Relaxed structures from a DFT study of interstitial C at the 90° Shockley partial in Ge (Fd-3m)

They can include metastable forms and reference structures, such as a clean host or a free molecule. Learned potentials proposed many of the starting structures, and made any amorphous part.

The defect in the dipole's cell (CGe576, charge -2), relaxed in r2SCAN:
577
Lattice="19.6782 -19.7375 0.0104 21.9969 19.7375 -0.0297 0 0 16.0607" pbc="T T T"
Ge 20.498 -16.856 0.015
Ge 22.779 -16.017 0.015
Ge 15.722 -13.576 0.011
Ge 22.693 -13.559 0.011
Ge 18.042 -12.742 0.015
Ge 24.972 -12.691 0.008
Ge 11.006 -10.291 0.024
Ge 18.018 -10.273 0.012
Ge 24.949 -10.248 0.004
Ge 20.34 -9.451 0.01
Ge 20.378 -6.988 0.01
Ge 27.278 -6.986 -0.004
Ge 15.733 -6.157 0.005
Ge 22.702 -6.162 0.005
Ge 29.585 -6.178 0.015
Ge 8.61 -6.141 0.011
Ge 8.526 -3.665 -0.002
Ge 15.838 -3.688 0.006
Ge 22.817 -3.7 0.007
Ge 29.63 -3.732 0.028
Ge 3.823 -2.875 0.019
Ge 18.213 -2.881 0.005
Ge 25.149 -2.876 -0.006
Ge 18.534 -0.429 0.011
Ge 1.135 0.416 0.031
Ge 20.871 0.414 -0.006
Ge 28.191 2.829 -0.003
Ge 35.505 2.784 0.004
Ge 7.67 2.918 -0.004
Ge 21.16 2.868 0.005
Ge 14.358 3.017 0.017
Ge 23.509 3.698 0.007
Ge 37.801 3.692 -0.006
Ge 16.663 3.76 0.003
Ge 30.634 6.125 0.041
Ge 16.722 6.196 0.001
Ge 23.613 6.161 0.003
Ge 32.993 6.943 -0.002
Ge 19.027 7.007 -0.003
Ge 25.955 6.975 0.01
Ge 25.982 9.445 0.001
Ge 19.045 9.456 -0.007
Ge 14.458 10.254 0.012
Ge 21.349 10.284 -0.01
Ge 28.315 10.263 0.011
Ge 14.426 12.686 0.034
Ge 21.309 12.742 -0.017
Ge 28.287 12.741 -0.004
Ge 23.615 13.567 -0.014
Ge 23.516 16.027 -0.02
Ge 31.919 -2.911 0.096
Ge 3.497 -0.411 0.087
Ge 7.946 0.45 0.073
Ge 30.586 3.64 0.075
Ge 13.923 0.64 0.276
Ge 32.528 -0.63 0.925
Ge 11.604 0.649 1.308
Ge 34.868 -0.614 1.741
Ge 11.041 3.001 1.843
Ge 12.197 -6.079 1.946
Ge 12.234 -3.575 1.877
Ge 8.715 7.069 1.937
Ge 17.035 -16.856 2.015
Ge 19.33 -16.017 2.023
Ge 19.229 -13.559 2.018
Ge 26.123 -13.526 2
Ge 14.497 -12.8 2.019
Ge 21.532 -12.732 2.016
Ge 14.498 -10.301 2.013
Ge 21.502 -10.275 2.013
Ge 28.378 -10.246 1.981
Ge 16.837 -9.465 2.021
Ge 30.691 -9.49 1.998
Ge 9.835 -9.428 2.031
Ge 23.805 -9.438 2.013
Ge 30.688 -7.071 2.003
Ge 16.876 -6.984 2.024
Ge 23.836 -6.986 2.013
Ge 9.842 -6.921 2.016
Ge 19.221 -6.171 2.02
Ge 26.145 -6.166 2.004
Ge 5.03 -3.685 2.032
Ge 19.333 -3.703 2.025
Ge 26.237 -3.712 2.011
Ge 35.22 -3.02 1.999
Ge 21.682 -2.875 2.012
Ge 28.547 -2.909 2.041
Ge 7.353 -2.824 2.044
Ge 14.679 -2.816 1.99
Ge 21.965 -0.418 2.008
Ge 28.781 -0.441 2.004
Ge 17.496 0.417 2.038
Ge 24.33 0.406 1.965
Ge 39.347 0.416 1.95
Ge 4.261 2.887 2.016
Ge 17.724 2.872 2.013
Ge 24.655 2.861 2.013
Ge 34.155 3.521 1.997
Ge 20.044 3.703 2.013
Ge 27.045 3.66 2.021
Ge 6.506 3.769 1.982
Ge 13.272 3.897 1.998
Ge 34.151 6.046 1.999
Ge 27.122 6.139 2.018
Ge 20.148 6.161 2.005
Ge 13.299 6.302 2.007
Ge 15.612 7.028 2.009
Ge 22.468 6.994 2.007
Ge 29.499 9.447 2.029
Ge 15.613 9.455 2.011
Ge 22.499 9.457 2.001
Ge 17.901 10.286 1.997
Ge 24.82 10.284 2.004
Ge 17.857 12.733 1.983
Ge 24.792 12.751 1.998
Ge 20.146 13.56 1.99
Ge 27.113 13.585 2.003
Ge 20.04 16.011 1.972
Ge 22.321 16.851 1.981
Ge 22.002 19.313 1.986
Ge 32.974 -6.269 2.08
Ge 32.942 -3.842 2.1
Ge 15.179 -0.385 2.085
Ge 4.671 0.436 2.092
Ge 31.686 2.77 2.13
Ge 29.479 6.951 2.059
Ge 7.083 -0.354 2.2
Ge 31.053 0.368 2.517
Ge 11.744 -0.356 3.613
Ge 35.832 0.364 3.814
Ge 11.131 -2.762 3.913
Ge 38.215 -0.43 3.933
Ge 9.885 3.854 3.864
Ge 9.872 6.277 3.921
Ge 20.505 -16.851 4.03
Ge 22.785 -16.011 4.032
Ge 15.725 -13.582 4.021
Ge 22.686 -13.56 4.024
Ge 18.045 -12.749 4.024
Ge 24.974 -12.728 4.017
Ge 11.003 -10.3 4.033
Ge 18.02 -10.283 4.023
Ge 24.938 -10.284 4.016
Ge 20.341 -9.46 4.022
Ge 27.231 -9.464 3.997
Ge 13.332 -9.428 4.012
Ge 20.377 -6.999 4.022
Ge 27.235 -7.037 4.009
Ge 13.35 -6.923 3.988
Ge 29.545 -6.302 4.007
Ge 22.697 -6.166 4.02
Ge 15.713 -6.13 4.029
Ge 8.68 -6.048 4.034
Ge 29.566 -3.896 4.024
Ge 36.34 -3.779 4.021
Ge 22.802 -3.708 4.019
Ge 15.79 -3.648 4.037
Ge 8.668 -3.529 4.026
Ge 3.795 -2.884 4.028
Ge 18.185 -2.866 4.033
Ge 25.123 -2.884 4.016
Ge 3.467 -0.42 4.035
Ge 25.348 -0.425 4.012
Ge 1.136 0.423 4.003
Ge 20.864 0.416 4.045
Ge 27.665 0.373 3.994
Ge 35.487 2.826 3.975
Ge 14.296 2.907 3.982
Ge 21.163 2.871 4.022
Ge 7.619 3.015 4.016
Ge 16.613 3.699 4.016
Ge 23.51 3.702 4.016
Ge 37.806 3.688 3.986
Ge 16.706 6.149 4.01
Ge 23.618 6.17 4.014
Ge 32.994 6.928 4.016
Ge 19.011 6.982 4.01
Ge 25.96 6.991 4.017
Ge 12.16 7.07 4.012
Ge 19.037 9.436 4.001
Ge 12.155 9.488 4.015
Ge 25.996 9.47 4.011
Ge 14.471 10.237 4.025
Ge 21.34 10.271 4.008
Ge 28.333 10.314 4.022
Ge 14.453 12.658 4.044
Ge 21.302 12.73 3.999
Ge 28.332 12.806 4.011
Ge 16.723 13.519 4.011
Ge 23.604 13.558 4.002
Ge 23.497 16.016 3.99
Ge 18.904 16.848 3.987
Ge 31.8 -3.004 4.142
Ge 18.497 -0.412 4.092
Ge 14.04 0.445 4.067
Ge 28.159 2.812 4.062
Ge 30.636 6.093 4.092
Ge 30.6 3.59 4.164
Ge 8.05 0.627 4.303
Ge 31.2 -0.667 4.753
Ge 10.358 0.64 5.346
Ge 28.909 -0.647 5.816
Ge 34.931 -0.451 5.903
Ge 10.921 2.981 5.873
Ge 17.012 -16.864 6.032
Ge 19.314 -16.029 6.037
Ge 19.219 -13.569 6.036
Ge 26.12 -13.512 6.039
Ge 14.55 -12.743 6.03
Ge 21.524 -12.744 6.035
Ge 14.525 -10.264 6.017
Ge 21.49 -10.287 6.033
Ge 28.384 -10.26 5.999
Ge 23.793 -9.46 6.024
Ge 30.685 -9.465 6.03
Ge 9.834 -9.438 6.041
Ge 16.858 -9.447 6.029
Ge 16.891 -6.978 6.026
Ge 23.815 -7.012 6.028
Ge 30.682 -7.045 6.035
Ge 9.842 -6.933 6.037
Ge 19.233 -6.168 6.028
Ge 26.12 -6.207 6.019
Ge 12.192 -6.089 6.013
Ge 26.178 -3.771 6.027
Ge 5.007 -3.704 6.03
Ge 19.343 -3.707 6.029
Ge 12.222 -3.586 5.989
Ge 28.479 -3.03 6.011
Ge 21.689 -2.875 6.029
Ge 35.172 -2.926 5.999
Ge 7.311 -2.82 6.021
Ge 21.979 -0.421 6.043
Ge 24.308 0.421 6.035
Ge 39.36 0.412 5.952
Ge 4.263 2.899 6.03
Ge 17.709 2.869 6.033
Ge 24.632 2.875 6.035
Ge 13.232 3.741 5.999
Ge 20.04 3.696 6.029
Ge 27.004 3.687 6.041
Ge 34.315 3.664 6.024
Ge 6.515 3.791 6.043
Ge 34.227 6.141 6.017
Ge 13.267 6.186 6.005
Ge 20.143 6.159 6.023
Ge 27.106 6.159 6.032
Ge 8.729 7.045 5.956
Ge 15.581 6.967 6.015
Ge 22.467 6.985 6.024
Ge 15.605 9.4 6.017
Ge 22.495 9.449 6.018
Ge 29.491 9.463 6.034
Ge 17.899 10.243 6.011
Ge 24.816 10.273 6.02
Ge 17.874 12.686 6.003
Ge 24.782 12.739 6.011
Ge 20.151 13.556 6.006
Ge 27.1 13.57 6.016
Ge 20.063 16.014 5.997
Ge 22.341 16.855 6.003
Ge 22.042 19.323 5.987
Ge 32.987 -6.284 6.054
Ge 32.958 -3.864 6.086
Ge 14.636 -2.814 6.072
Ge 6.797 -0.383 6.13
Ge 4.491 0.431 6.071
Ge 17.328 0.425 6.106
Ge 31.99 2.8 6.137
Ge 29.458 6.977 6.061
Ge 14.899 -0.347 6.209
Ge 32.659 0.385 6.338
Ge 10.226 -0.389 7.625
Ge 10.849 -2.801 7.919
Ge 27.928 0.338 7.906
Ge 36.016 0.36 7.925
Ge 9.886 3.839 7.913
Ge 20.494 -16.855 8.049
Ge 22.777 -16.019 8.046
Ge 15.729 -13.57 8.045
Ge 22.69 -13.562 8.042
Ge 18.047 -12.74 8.046
Ge 24.969 -12.696 8.038
Ge 11.006 -10.294 8.048
Ge 18.019 -10.272 8.043
Ge 24.945 -10.254 8.035
Ge 13.344 -9.453 8.028
Ge 20.341 -9.452 8.041
Ge 27.246 -9.437 8.008
Ge 13.379 -6.964 8.004
Ge 20.376 -6.989 8.042
Ge 27.27 -6.998 8.024
Ge 15.734 -6.158 8.037
Ge 22.699 -6.164 8.038
Ge 29.578 -6.203 8.041
Ge 8.609 -6.14 8.043
Ge 29.617 -3.761 8.045
Ge 36.328 -3.792 7.986
Ge 8.524 -3.664 8.03
Ge 15.839 -3.688 8.039
Ge 22.807 -3.702 8.041
Ge 18.214 -2.879 8.041
Ge 25.136 -2.876 8.034
Ge 25.509 -0.43 7.978
Ge 38.328 -0.434 7.987
Ge 20.876 0.413 8.044
Ge 28.209 2.809 8.003
Ge 35.519 2.807 8.031
Ge 7.668 2.917 8.027
Ge 21.159 2.868 8.042
Ge 14.357 3.018 8.049
Ge 23.507 3.697 8.049
Ge 37.818 3.7 8.027
Ge 16.662 3.76 8.037
Ge 30.647 6.093 8.041
Ge 16.721 6.196 8.034
Ge 23.612 6.161 8.038
Ge 9.863 6.26 7.965
Ge 32.997 6.938 8.022
Ge 12.161 7.035 8.007
Ge 19.026 7.006 8.031
Ge 25.953 6.975 8.044
Ge 25.98 9.446 8.033
Ge 12.157 9.455 8.012
Ge 19.045 9.454 8.029
Ge 14.473 10.21 8.018
Ge 21.348 10.285 8.025
Ge 28.313 10.266 8.046
Ge 14.457 12.626 8.027
Ge 21.309 12.742 8.02
Ge 28.285 12.744 8.029
Ge 16.723 13.506 7.996
Ge 23.614 13.569 8.021
Ge 23.516 16.029 8.018
Ge 18.899 16.835 7.999
Ge 31.936 -3.028 8.122
Ge 3.822 -2.873 8.054
Ge 3.487 -0.411 8.119
Ge 18.536 -0.427 8.052
Ge 1.12 0.415 8.073
Ge 7.945 0.449 8.104
Ge 30.619 3.591 8.073
Ge 13.923 0.64 8.309
Ge 32.487 -0.668 8.534
Ge 11.603 0.648 9.339
Ge 34.726 -0.631 9.742
Ge 12.233 -3.577 9.908
Ge 11.041 3 9.874
Ge 26.12 -13.53 10.031
Ge 21.53 -12.734 10.048
Ge 14.501 -10.3 10.044
Ge 21.502 -10.275 10.045
Ge 28.372 -10.255 10.012
Ge 30.682 -9.496 10.03
Ge 23.805 -9.438 10.044
Ge 30.68 -7.078 10.038
Ge 23.84 -6.985 10.044
Ge 9.842 -6.925 10.045
Ge 26.15 -6.165 10.034
Ge 12.197 -6.082 9.977
Ge 26.25 -3.71 10.038
Ge 35.214 -3.02 10.001
Ge 14.679 -2.816 10.022
Ge 22.001 -0.418 10.048
Ge 28.841 -0.449 10.019
Ge 24.389 0.396 10.021
Ge 39.33 0.407 10.039
Ge 4.257 2.886 10.048
Ge 17.722 2.877 10.049
Ge 24.675 2.855 10.043
Ge 34.164 3.527 10.026
Ge 27.07 3.64 10.045
Ge 20.044 3.704 10.048
Ge 6.503 3.766 10.012
Ge 13.27 3.897 10.029
Ge 34.156 6.049 10.023
Ge 27.133 6.124 10.038
Ge 20.146 6.162 10.039
Ge 13.297 6.302 10.04
Ge 15.609 7.03 10.042
Ge 22.467 6.994 10.041
Ge 8.711 7.062 9.967
Ge 29.507 9.424 10.049
Ge 15.61 9.456 10.046
Ge 22.497 9.457 10.036
Ge 17.9 10.284 10.033
Ge 24.819 10.283 10.037
Ge 17.855 12.729 10.029
Ge 24.79 12.75 10.032
Ge 20.143 13.561 10.027
Ge 27.111 13.585 10.036
Ge 20.037 16.013 10.02
Ge 22.317 16.85 10.022
Ge 21.99 19.311 10.038
Ge 17.03 -16.862 10.058
Ge 19.325 -16.019 10.058
Ge 19.227 -13.561 10.052
Ge 14.499 -12.798 10.052
Ge 16.84 -9.464 10.053
Ge 9.837 -9.435 10.059
Ge 16.879 -6.983 10.056
Ge 32.998 -6.377 10.056
Ge 19.226 -6.169 10.053
Ge 33.003 -3.989 10.071
Ge 5.028 -3.685 10.067
Ge 19.34 -3.701 10.06
Ge 21.691 -2.873 10.053
Ge 28.565 -2.908 10.061
Ge 7.351 -2.824 10.076
Ge 15.179 -0.385 10.118
Ge 4.665 0.435 10.124
Ge 17.495 0.42 10.076
Ge 31.712 2.743 10.125
Ge 29.497 6.918 10.076
Ge 7.08 -0.353 10.23
Ge 31.154 0.322 10.235
Ge 11.742 -0.356 11.643
Ge 11.13 -2.764 11.943
Ge 35.668 0.33 11.872
Ge 9.884 3.854 11.895
Ge 24.972 -12.728 12.048
Ge 24.939 -10.283 12.047
Ge 27.231 -9.461 12.026
Ge 13.335 -9.427 12.043
Ge 27.245 -7.032 12.039
Ge 13.352 -6.923 12.019
Ge 29.545 -6.265 12.039
Ge 31.882 -3.122 12.03
Ge 38.126 -0.425 12.005
Ge 1.133 0.42 12.045
Ge 35.452 2.813 12.018
Ge 14.294 2.908 12.014
Ge 7.618 3.015 12.046
Ge 23.523 3.696 12.045
Ge 37.78 3.671 12.023
Ge 16.699 6.16 12.049
Ge 23.625 6.165 12.042
Ge 9.87 6.277 11.952
Ge 33.001 6.927 12.045
Ge 19.008 6.984 12.044
Ge 25.971 6.98 12.041
Ge 12.158 7.073 12.044
Ge 19.033 9.437 12.037
Ge 12.15 9.491 12.048
Ge 26.001 9.461 12.038
Ge 21.337 10.273 12.041
Ge 28.34 10.297 12.046
Ge 21.298 12.731 12.035
Ge 28.335 12.794 12.037
Ge 16.705 13.54 12.043
Ge 23.601 13.556 12.035
Ge 23.493 16.014 12.028
Ge 18.884 16.863 12.024
Ge 20.502 -16.854 12.064
Ge 22.781 -16.012 12.064
Ge 15.717 -13.593 12.056
Ge 22.685 -13.561 12.056
Ge 18.038 -12.755 12.057
Ge 11.007 -10.302 12.061
Ge 18.021 -10.285 12.055
Ge 20.343 -9.46 12.053
Ge 20.386 -6.997 12.053
Ge 22.708 -6.163 12.053
Ge 8.681 -6.054 12.064
Ge 15.715 -6.13 12.061
Ge 29.594 -3.848 12.057
Ge 22.827 -3.705 12.053
Ge 36.31 -3.75 12.054
Ge 15.792 -3.648 12.068
Ge 8.668 -3.532 12.055
Ge 3.791 -2.885 12.062
Ge 18.189 -2.865 12.065
Ge 25.155 -2.882 12.055
Ge 3.464 -0.421 12.069
Ge 18.507 -0.412 12.123
Ge 25.466 -0.433 12.055
Ge 14.037 0.445 12.097
Ge 20.88 0.414 12.075
Ge 27.824 0.361 12.077
Ge 28.2 2.812 12.087
Ge 21.172 2.87 12.051
Ge 16.608 3.707 12.051
Ge 30.656 6.065 12.112
Ge 14.466 10.244 12.062
Ge 14.441 12.664 12.087
Ge 32.07 -0.729 12.24
Ge 30.628 3.559 12.187
Ge 8.05 0.627 12.332
Ge 10.359 0.641 13.376
C 30.978 -0.461 13.82
Ge 34.479 -0.467 13.857
Ge 10.921 2.982 13.903
Ge 14.528 -10.259 14.048
Ge 28.38 -10.26 14.029
Ge 26.137 -6.19 14.049
Ge 12.191 -6.09 14.043
Ge 12.221 -3.587 14.019
Ge 35.108 -2.89 14.021
Ge 29.104 -0.561 13.976
Ge 24.349 0.413 14.049
Ge 39.346 0.402 13.984
Ge 13.232 3.743 14.03
Ge 13.266 6.189 14.035
Ge 8.727 7.046 13.987
Ge 22.497 9.447 14.046
Ge 17.891 10.253 14.044
Ge 24.82 10.267 14.047
Ge 17.857 12.698 14.033
Ge 24.785 12.735 14.039
Ge 20.138 13.56 14.038
Ge 27.104 13.564 14.042
Ge 20.042 16.017 14.029
Ge 22.326 16.853 14.035
Ge 22.031 19.32 14.024
Ge 17.002 -16.872 14.065
Ge 19.305 -16.033 14.069
Ge 19.217 -13.572 14.068
Ge 26.119 -13.512 14.069
Ge 14.546 -12.736 14.06
Ge 21.522 -12.743 14.066
Ge 21.493 -10.285 14.064
Ge 23.797 -9.454 14.054
Ge 30.677 -9.459 14.061
Ge 9.837 -9.443 14.071
Ge 16.86 -9.443 14.059
Ge 16.896 -6.975 14.056
Ge 23.831 -7.004 14.061
Ge 30.667 -7.039 14.064
Ge 9.842 -6.938 14.067
Ge 32.961 -6.268 14.104
Ge 19.238 -6.165 14.057
Ge 32.916 -3.851 14.11
Ge 26.24 -3.751 14.059
Ge 5.011 -3.708 14.057
Ge 19.353 -3.704 14.058
Ge 21.701 -2.872 14.057
Ge 28.538 -2.947 14.054
Ge 7.313 -2.821 14.05
Ge 14.635 -2.815 14.101
Ge 22.008 -0.42 14.067
Ge 4.496 0.431 14.099
Ge 17.326 0.425 14.131
Ge 4.264 2.899 14.06
Ge 17.709 2.869 14.061
Ge 24.649 2.869 14.061
Ge 20.042 3.696 14.054
Ge 27.021 3.683 14.064
Ge 34.308 3.678 14.075
Ge 6.514 3.792 14.074
Ge 34.227 6.148 14.053
Ge 20.145 6.158 14.051
Ge 27.113 6.154 14.061
Ge 15.575 6.986 14.055
Ge 22.47 6.983 14.05
Ge 29.468 6.961 14.083
Ge 15.592 9.425 14.066
Ge 29.497 9.45 14.061
Ge 6.8 -0.383 14.159
Ge 14.898 -0.347 14.237
Ge 31.967 2.863 14.228
Ge 32.282 0.471 14.822
Ge 10.226 -0.389 15.654
Ge 35.917 0.333 15.798
Ge 10.85 -2.801 15.949
Ge 27.906 0.364 15.949
Ge 9.887 3.842 15.944
Ge 27.25 -9.427 16.038
Ge 13.378 -6.963 16.035
Ge 36.292 -3.766 16.006
Ge 25.507 -0.427 16.024
Ge 38.262 -0.429 15.992
Ge 9.864 6.264 15.995
Ge 12.162 7.04 16.037
Ge 12.156 9.462 16.04
Ge 16.705 13.529 16.023
Ge 18.875 16.846 16.027
Ge 13.343 -9.451 16.058
